First-principles data

In3Au2Sr2 [C2/m]; r2SCAN; elastic constant (C44): 27.5 GPa; elastic constant (C55): 15.5 GPa; elastic constant (C66): 25.0 GPa; elastic constant (C15): 6.1 GPa; elastic constant (C25): -3.2 GPa; elastic constant (C35): 5.1 GPa
La2Ni5C3 [P4/mbm]; r2SCAN; elastic constant (C11): 283 GPa; elastic constant (C12): 142 GPa; elastic constant (C13): 83.0 GPa; elastic constant (C33): 208 GPa; elastic constant (C44): 32.7 GPa; elastic constant (C66): 67.9 GPa